Task: estimate the SOGGA result for monoclinic Cl5 Rb1 Zn2 (#5).
Answer: electron effective mass 0.43 electron masses

Task: estimate the HLE16 result for monoclinic C4H4N6S2 (#15) (remark: doubtful).
Answer: electron effective mass 7.26 electron masses

Task: estimate the DFT (PBEsol) result for tetragonal Cd1 Pb6 S7 (#139).
Answer: electron effective mass 0.26 electron masses

Task: estimate the r²SCAN+D4 result for C6H4ClNO (P21) (+1% biaxial strain in the (100) plane) (remark: doubtful).
Answer: electron effective mass 4.41 electron masses